DFT results

Calculations on Pd3FeZn2 (P4/mmm) (on the lattice of Pd3FeCu2) with PBEsol yield a D(E) averaged from about 0.2 eV below to about 0.2 eV above EF of 0.783 states/eV per atom, a spin polarisation near the Fermi level of -63.25 % and a maximum local spin moment of 3.059 μ_B. Calculations on RbLiTeI6 (P312, trigonal) with PBEsol yield a volume per atom of 44 Å³ per atom. With r2SCAN0, we obtain for MgAgGaS3 (Cm, monoclinic) a calculated band-gap energy of 3.0 eV. Calculations on GaB2P3 (P3m1, trigonal) (under 4 GPa pressure) with r2SCAN yield a calculated minimum vertical band gap of 1.583 eV.